First-principles data

beta-Si3N4 (P63/m), neutral Si interstitial, 28-atom cell, N-rich
functional: r2SCAN+D4
remark: doubtful: it includes the strain energy of another functional's geometry
formation energy: 9.97 eV

YLuCl6, S substitutional on Cl (SCl) in a sheet, 1 out of 24
functional: RPBE
electron affinity: 6.22 eV

zinc silicon phosphide (ZnSiP2) (P3m1)
functional: PBEsol
formation energy: -0.18 eV per atom
measured: ZnSiP2 (I-42d): formation enthalpy = -123.9 kJ/mol

Hf3InN4 (Pm-3m), Sc substitutional on Hf (ScHf), 1 out of 24
functional: SevenNet-0 (machine-learned potential)
substitution energy: -0.90 eV

LuSc2N3 (10-10) surface (P-3m1), thickness t = 8.4 Å
functional: PBE
remark: doubtful: it includes the strain energy of another functional's geometry
surface energy: 3.21 J/m²

SnO (Pmn21), sheet, 1 layer
functional: PBE+D3(BJ)
cleavage energy: 0.39 J/m²

PbF2 (Immm), under +1.6% of biaxial strain in the (110) plane
functional: PBEsol
lattice constant a: 4.088 Å
lattice constant b: 4.234 Å
lattice constant c: 5.987 Å

4H-Ag (P63/mmc), (10-10) surface, 10.2 Å film
functional: PBE
work function: 4.31 eV
measured: Ag (Fm-3m): work function = 4.7 eV (clean surface)